Ag$_2$SrGeS$_4$ in I222, no. 23, on the lattice of BaAg2GeS4 / HISS+SOC (remark: doubtful) / calculated smallest valence-to-conduction band gap at the same k-point 2.715 eV